Calculated properties

ωB97M-V//ωB97X-D3(BJ) gives the gas-phase formation of BCl2SiCl3 and SiCl4 from BCl3 and Si2Cl6 by silylation (remark: not checked against measurements) an activation enthalpy at 298 K (from separated reactants, singlet path) of 234.9 kJ/mol.
r2SCAN-D4//ωB97X-D3(BJ) gives the gas-phase reaction MoO2Br2 + SiCl(OSiH3)3 → MoO(OSi(OSiH3)3)Br2Cl (second reactant: a molecular model of a chloride; surface modeled: silica) (remark: not checked against measurements; another of the model's groups binds in the highest saddle, which may lie too low) an activation enthalpy at 298 K (from separated reactants, singlet path) of 66.0 kJ/mol.